Simulation summary

Task: estimate the DFT (LDA) result for Co2Ti3Si3 (Cmcm).
Answer: D(E) averaged from about 0.4 eV below to about 0.4 eV above E_F 0.801 states/eV per atom

Q: What does DFT-PBEsol give for a neutral B interstitial in LaIr3Zn2 (P6/mmm) (36-atom cell, from the pure elements)?
A: The formation enthalpy is 0.0 eV.

Q: What does DFT (LDA) give for MnCa2O3 (Immm)?
A: The largest atomic spin magnetic moment is 4.377 μB.

Task: estimate the DFT-HSE06 result for the (100) face of Sc3AsTe (P21/m) (slab thickness = 12.8 Å).
Answer: calculated energy band gap 0.0 eV

Q: What does DFT-r2SCAN give for the (101) face of Zn2La3 (I4/mmm) (slab thickness = 7.3 Å)?
A: The work function Φ is 3.0 eV.

Task: estimate the DFT-HSE06 result for a neutral Cd antisite on the Hg site (site 3 of 3) in Hg6CdMgSe8 (Amm2) (relative to the pure elements, supercell of 32 atoms) (remark: doubtful: it includes the strain energy of another functional's geometry).
Answer: formation enthalpy -0.9 eV

Task: estimate the DFT-PBEsol result for S-site Te (4-fold site) in V3S4 (P63/m) (1 of 16 replaced).
Answer: D(E) averaged from about 0.4 eV below to about 0.4 eV above E_F 0.584 states/eV per atom

Q: What does DFT-HSE06 give for Pd3PtTe8 (C2/m)?
A: The D(E) averaged from about 0.4 eV below to about 0.4 eV above E_F is 0.361 states/eV per atom.

Q: What does DFT-HSE06 give for the (100) face of Ag2Pd5Sc (I4/mmm) (slab thickness = 6.0 Å)?
A: The calculated energy band gap is 0.0 eV.

Q: What does SevenNet-0 (machine-learned potential) give for Zr2Sc6O (C2/m) (remark: doubtful: it relaxed to a cell whose proportions differ from the given one's by over 8%; without LO-TO splitting)?
A: The highest optical phonon frequency at Γ is 586 cm⁻¹.

Q: What does DFT-HSE06 give for Hf2AsP (R3m)?
A: The D(E) averaged from about 0.4 eV below to about 0.4 eV above E_F is 0.135 states/eV per atom.

Q: What does DFT-HSE06 give for the (110) surface of Ag9Cu (P4/mmm) (8.1 Å film)?
A: The work function Φ is 4.0 eV.

Q: What does MACE-MPA-0 (machine-learned potential) give for Pd2Co5Fe (P3m1) (remark: without LO-TO splitting)?
A: The highest optical phonon frequency at Γ is 244 cm⁻¹.

Q: What does r2SCAN+rVV10 give for Ni2Ac4Mg2O11N (P4/mmm) (pair in the middle configuration)?
A: The M_tot per cell is 2 μB and the largest atomic spin magnetic moment is 0.591 μB.

Q: What does DFT (LDA) give for the (001) face of SnS (P4/nmm) (slab thickness = 23.0 Å)?
A: The ionization potential is 4.4 eV.
As measured, SnS (Pnma) has an ionisation energy of 4.71 eV (single crystal, 300 K, XPS).

Q: What does DFT-PBEsol give for Te-site S (site 1 of 2) in SnY4PTe2 (P2/m) (1 of 8 replaced)?
A: The ΔE_sub is -0.5 eV.